Calculated properties

| formula | space group | system | functional | remark | result |
|---|---|---|---|---|---|
| Si₄CGe₃ | P3m1 | substitutional tin impurity at the carbon site, on 1 of 4 sublattice sites | DFT-PBEsol | - | DOS within ~0.4 eV of EF 0.189 states/eV per atom |
| AuTlSe | C2/m | substitutional antimony impurity at the selenium site, on 1 of 12 sublattice sites | DFT (r2SCAN) | - | DOS within ~0.4 eV of EF 0.119 states/eV per atom |
| Cu₂CoRu | P4/mmm | substitutional manganese impurity at the ruthenium site, on 1 of 9 sublattice sites | DFT (r2SCAN) | - | DOS within ~0.4 eV of EF 0.753 states/eV per atom; spin polarisation of the electronic states near the Fermi level -13.58 %; net spin magnetic moment per cell 28.45 μ_B; largest local magnetic moment (spin contribution) 3.546 μ_B |
| SnAl₃Pt₄La₂ | P-4m2 | neutral missing platinum atom (site 1 of 3), 30 atoms per supercell | DFT (r2SCAN) | - | DOS within ~0.4 eV of EF 0.507 states/eV per atom |
| IrCa₄ | Pm-3m | substitutional gold impurity at the iridium site, on 1 of 8 sublattice sites | r²SCAN+rVV10 | - | DOS within ~0.4 eV of EF 0.613 states/eV per atom |
| CdAl₅Ni₂Pt₃Co | P1 | distant dopant pair | r²SCAN+rVV10 | not the ground state | DOS within ~0.4 eV of EF 0.333 states/eV per atom; spin polarisation of the electronic states near the Fermi level -6.85 %; net spin magnetic moment per cell 3.248 μ_B; largest local magnetic moment (spin contribution) 1.575 μ_B |
| Hf₂CN | Pmm2 | - | DFT (r2SCAN) | - | DOS within ~0.4 eV of EF 0.195 states/eV per atom |
| ZnIrSrO₅ | C2/c | substitutional gallium impurity at the zinc site, on 1 of 4 sublattice sites | DFT (r2SCAN) | - | DOS within ~0.4 eV of EF 0.239 states/eV per atom; spin polarisation of the electronic states near the Fermi level -27.99 %; net spin magnetic moment per cell 10.95 μ_B; largest local magnetic moment (spin contribution) 1.216 μ_B |
| Cu₃ZnS₄ | P-43m | - | M11-L | - | DOS within ~0.4 eV of EF 0.681 states/eV per atom |
| SnCuAg₂ | P4/mmm | neutral missing copper atom, 32 atoms per supercell | r²SCAN+SOC | - | DOS within ~0.4 eV of EF 0.293 states/eV per atom |
| MoW₂NbTe₈ | Pmm2 | substitutional iodine impurity at the tellurium site (next to 1 Nb and 2 W), on 1 of 16 sublattice sites | DFT (LDA) | doubtful: the average over energy may be far from the value at the Fermi level itself, and can even change the other way | DOS within ~0.4 eV of EF 0.269 states/eV per atom |
| MgY2Rh3 | P-3m1 | Ir substituting for Rh (next to 4 Mg and 4 Y), 1 in 18 | DFT (r2SCAN) | - | DOS within ~0.4 eV of EF 0.340 states/eV per atom |